At the r²SCAN level, PtSiSb (Pbca) shows an energy of the cheapest swap of two unlike atoms of 0.82 eV.

According to r²SCAN, RbCuO2 (Cmcm) has an electronic permittivity by r2SCAN of 3.52.

At the HSE06 level, K₂SrNb₅SbCl₁₈ (P1) shows a theoretical band gap of 1.60 eV.

According to r²SCAN, Y₄AsTe₃(201) surface (Cmmm) has an adsorption energy of whole H2 in r2SCAN of -0.18 eV.